Fm3̄m TiC(100)/P6₃mc BeO(101̄0) by r2SCAN+rVV10 (remark: this method failed a lab check: work of separation) => work of separation 0.695 J m-2
P6/mmm ThIr₅(0001)/Fd3̄m Si(100) by r2SCAN+rVV10 with HSE06 band edges (remark: this method failed a lab check: a barrier's change between two metals on one substrate) => Schottky barrier height for electrons 0.650 eV, Schottky barrier height for holes 0.465 eV
single-layer MoS₂/VS₂ interface by r2SCAN+rVV10 => unrelaxed separation energy per unit area 0.367 J m-2, vertical distance between the monolayer and the surface 3.08 Å, WF of the contact 5.67 eV, shift of the vacuum level caused by the 2D overlayer -0.114 eV
interface between CoSi and GaP(100) by r²SCAN => interface energy per unit area 1.83 J m-2